[PET-OMAD-S (machine-learned potential)] V7Cu [No. 229]: Voigt–Reuss–Hill shear modulus = 40.40 GPa, Hill-averaged Young's modulus = 112.3 GPa, elastic constant C11 = 227.1 GPa, elastic constant C12 = 141.5 GPa, elastic constant C44 = 38.87 GPa, ν_VRH = 0.390